[transition-state theory on HSE06-D3(BJ)//r2SCAN+rVV10] α-cristobalite SiO2(101) with 4.9 single silanols per nm², reaction In-O-H* + TiCl4 → In-O-TiCl3* + HCl (next cycle's ligand exchange; following O-H* + InMe3 → O-InMe2* + CH4 and then O-InMe2* + H2O → O-InMe(OH)* + CH4 and then O-InMe(OH)* + H2O → O-In(OH)2* + CH4; the grafted In is bonded to one O and one OH of the surface), 1.63 nm² cell (remark: r2SCAN+rVV10 missed its lab check on barriers; a lower path may exist; other bonds change too; the starting surface has a lower form): log10 of the rate constant (s⁻¹) for reaction from the adsorbed state at 100 °C = 0.0, log10 of the rate constant (s⁻¹) for reaction from the adsorbed state at 200 °C = 2.8, log10 of the rate constant (s⁻¹) for reaction from the adsorbed state at 300 °C = 4.6, log10 of the rate constant (s⁻¹) for reaction from the adsorbed state at 400 °C = 5.9